Simulation summary

Task: estimate the DFT-r2SCAN result for Au1 Ti3 (P4/mmm, #123).
Answer: crystallographic density Dx 8.299 g/cm³, average nearest-neighbor distance 2.855 Å, lattice parameter a 2.962 Å, c 7.766 Å and mean Ti–neighbor distance (12 nearest neighbors) 2.892 Å

In the lab, ScN (Fm-3m) shows a band gap of 0.9 eV.
Q: What does B1WC give for zinc-blende scandium(III) nitride (F4̄3m, #216)?
A: The calculated electronic band gap is 3.6 eV.